Simulation summary

t-hafnium oxide, -1.6% uniaxial strain parallel to [110] by AK13 -> conduction-band effective mass 0.92 m0
Ba2ZrO2Se2 (space group I4/mmm, No. 139) by PBEsol -> ΔH_f -2.56 eV atom⁻¹
VPt (space group P4/nmm, No. 129), same cell size and shape as VNi by HSE06 -> DOS within ~0.2 eV of E_F 0.401 states/eV per atom, Fermi velocity averaged over the Fermi surface 6.202 10⁵ m/s
CSe2 (carbon diselenide) (space group P4_2/mnm, No. 136) by HSE06+D3 -> volumetric mass density 2.637 g/cc, mean nearest-neighbour (NN) spacing 1.686 angstrom, a-axis length 5.795 angstrom, c lattice constant 6.372 angstrom, average distance from the Se site to its first coordination shell 1.686 angstrom
MgAl10O16 (space group R3m, No. 160), -0.8% uniaxial strain parallel to [1-100] by PBEsol -> elastic strain energy 0.642 meV per atom, uniaxial stress σ (positive in tension) -2.470 GPa
MgSc2Ru (space group P4/mmm) by HSE12s -> volume per atom 20.2 Å3/atom
TlAuSe (space group P4/nmm, No. 129) by r2SCAN+rVV10 -> ΔH_f -0.10 eV atom⁻¹
V7Mo2 (space group C2/m, No. 12), at a pressure of 4 GPa by LDA -> DOS within ~0.2 eV of E_F 1.336 states/eV per atom
Cs2AuCuTe2 (space group C2/m, No. 12) by HSE06 -> volume per atom 45.0 Å3/atom
Ta2Pt2Se5Te3 (space group P3m1, No. 156) by rVV10 (remark: without LO-TO splitting) -> highest optical phonon frequency at Γ 220 cm^-1
KVN2 (space group Fd-3m) by LDA (remark: doubtful) -> hole effective mass (harmonic mean over directions) 0.253 m0
Mg3Cd2Zn3O8 (space group Cm, No. 8) by r²SCAN -> smallest first-neighbour distance of zinc 1.964 angstrom, first-shell Zn bond distance (max.) 2.015 angstrom